First-principles data

## amorphous ternary oxide containing indium and zinc in a mole ratio of 5 to 1, In atom (bonded to 5 O; 2.85 Å from the defect) at interstitial H (charge +1; as a hydroxyl; nearest metals Zn at 2.4 Å, In at 2.7 Å, In at 2.8 Å, In at 3.0 Å and In at 3.5 Å)
r2SCAN meta-GGA results
remark: such values missed their lab check, which had only other elements; a learned potential made the glass; the sign means little, as η is near 1
¹¹⁵In NMR quadrupolar coupling parameter C_Q: -215 MHz
asymmetry ηQ of the quadrupole coupling tensor: 0.99

## amorphous In-Zn oxide (In:Zn = 1:2), O atom (bonded to 2 In and 2 Zn; 3.00 Å from the defect) at an O vacancy (charge +2; the missing O was bonded to 1 In and 3 Zn; nearest metals Zn at 2.1 Å, Zn at 2.3 Å, In at 2.6 Å, Zn at 2.9 Å and Zn at 2.9 Å)
r2SCAN meta-GGA results
remark: not checked against measurements; a learned potential made the glass; without the cell's charged background, about 0.2 eV higher per unit of positive charge; with the core hole its sign may differ
initial-state O 1s core-level shift (CLS) from the mean O binding energy in the defect-free film: 0.58 eV
initial-state contribution to the O 1s binding energy shift, referenced to the same atom with no defect present: 0.30 eV